With ωB97M-V//r2SCAN+rVV10, we obtain for the reaction O-H* + AlEt3 → O-AlEt2* + C2H6 (AlEt3 = triethylaluminium) on amorphous SiO2 surface with an OH density of 4.1 nm⁻² (1.45 nm² periodic slab model) (remark: r2SCAN+rVV10 missed its lab check on barriers; one patch of a glass that a learned potential made; the slab has a lower form) a ΔE‡ (from the adsorbed state) of 0.31 eV and an apparent barrier (transition state vs. separated reactants) of -0.88 eV.

With r2SCAN+rVV10, we obtain for one H2 molecule in SiOCN (amorphous, 11 at% H, model formula Si40O40N18C10H14) (at the diffusion bottleneck of one model cell, within a ring of 11 silicon, 5 nitrogen and 6 oxygen atoms, centred 1.84 Å from the nearest atom of the undistorted glass, with a closest contact of 1.86 Å between H and H) (remark: the glass is a bond-switching model; one of the path's saddles is unconfirmed, so the barrier may be too low) a hop distance over the barrier of 3.9 Å, a net displacement of the most displaced host atom in the barrier-crossing event of 0.0 Å, an Em of that single hop from its higher-energy site (coarser settings) of 0.06 eV and a saddle-point energy of that single hop relative to its lower-energy endpoint (lower-precision settings) of 0.13 eV.

With LDA, we obtain for rutile-type TiO2 with 1 Zr substituted for Ti per 8 formula units (monodomain P1 phase at 0 K, epitaxially strained in the (101) plane to match MoO2, ideal rutile parent axes, fixed-strain conditions) (remark: the same calculation in r2SCAN+rVV10 missed its lab check; for one orientation of the dopants; the cell is polar, so this may be a frozen ferroelectric's response; undoped rutile TiO2 comes out much too soft) an effective out-of-plane k value over ±1 MV/cm of 145, an induced polarization along the film normal at E = 1 MV/cm (stiffer bias polarity) of 12.65 μC/cm2 and a volumetric energy storage density (ESD) at 1 MV/cm across the film thickness in the stiffer bias polarity of 6.39 J/cm³.

Calculations on N_i in GaSb with r2SCAN+rVV10 with HSE06 band edges + a polaron self-interaction correction (remark: an unsure finite-size correction; a lower state may be missing; spin-orbit coupling matters here, and is left out; may be too deep) yield a (0/-) thermodynamic transition level above the valence band edge of 0.35 eV and a (0/-) thermodynamic transition level below the conduction band edge of 0.53 eV.

Calculations on a full inhibitor layer of butanal (bound by butanal → C4H8O*) on Cu2O(100) slab with 5.6 bridge-bonded OH per nm² (native Cu oxide model) (5.6 molecules per nm² in a 1.43 nm² surface cell) with optB88-vdW//r2SCAN+rVV10 (remark: r2SCAN+rVV10 missed its lab check on layers' densities and losses; sensitive to the site; this layer may not form) yield a mean energy of reaction per molecule of -0.43 eV and a re-adsorption reaction energy of the least strongly bound molecule of 0.15 eV.

With r2SCAN on r2SCAN+rVV10 geometries, we obtain for a surface Hf atom (bonded to 6 O, and to N of the adsorbate; 1.4 Å below the adsorbate-free surface's top heavy atom) beside intact adsorbed ZrCp(NMe2)3 on OH-terminated amorphous HfO2 (6.7 OH nm⁻²) (coverage = 0.84/nm2) (remark: one small patch, and a learned potential made the glass; a bond of the surface opens) a Bader atomic charge q(Hf) in the electronic ground state of 2.66 e and a net Bader charge of the core-ionized hafnium atom, core-hole charge included of 2.78 e.

Calculations on the gas-phase reaction SiH3(NsBu2) + NH3 → SiH2(NH2)(NsBu2) + H2 with r2SCAN-D4//PBE0-D3(BJ) yield a ΔH_298K for the reaction of -55.5 kJ/mol.

Calculations on an O atom (bonded to 3 Ga; 2.89 Å from the defect) at an O vacancy holding two H (charge +2; as one H on metal and a hydroxyl; the missing O was bonded to 3 Ga; nearest metals Ga at 1.8 Å, Ga at 1.9 Å, Ga at 2.2 Å, Ga at 2.8 Å and Ga at 2.9 Å) in amorphous form of Ga2O3 with LAK on r2SCAN geometries (remark: such values missed their lab check; a learned potential made the glass) yield a NQCC C_Q for ¹⁷O of 5.14 MHz.